Calculated properties

r2SCAN+D3(BJ)-ATM run on Nb2 O3 (100) surface in C2/c, #15, film 8.2 angstroms in thickness finished: E_vac − EF = 4.17 eV
hybrid DFT (HSE06) run on CrIr in P-6m2, (11-20) surface, 12.0 Å film finished: E_vac − EF = 4.68 eV
DFT (PBEsol) run on RhTeBr, neutral Rh vacancy in a sheet, 36-atom cell (remark: doubtful) finished: E_vac − EF = 5.51 eV
DFT (r2SCAN) run on TaGe in P213, (001) surface, 10.2 Å film finished: E_vac − EF = 4.20 eV
DFT (PBEsol) run on Ag4CuIn3 in P3m1, (11-20) surface, 4.6 Å film finished: E_vac − EF = 4.46 eV
HSE12s run on AuPb3 in I-42m, (101) surface, 8.0 Å film finished: E_vac − EF = 3.76 eV
DFT (r2SCAN) run on L12 Ni3In (311) surface, film 5.6 angstroms in thickness (remark: doubtful) finished: E_vac − EF = 4.34 eV
DFT-LDA run on N1 Si1 Zr3 (100) surface in Cmcm, #63, film 5.1 angstroms in thickness finished: E_vac − EF = 3.63 eV
DFT (r2SCAN) run on La3 N6 Ti2, (101)-oriented slab, ~8 Å thick, indexed on the ordered crystal's axes, outermost Ti replaced by Zr finished: E_vac − EF = 3.92 eV
DFT (r2SCAN) run on Cu3 Sn1, (001)-oriented slab, ~10 Å thick, outermost Sn replaced by Al finished: E_vac − EF = 4.55 eV
r2SCAN+rVV10 run on Co1 Pd1 V2 (110) surface in P4/mmm, #123, film 7.4 angstroms in thickness finished: E_vac − EF = 4.40 eV
DFT (PBEsol) run on Ga2 In2 P1 Sb3 (11-20) surface in R-3m, #166, film 4.0 angstroms in thickness finished: E_vac − EF = 4.60 eV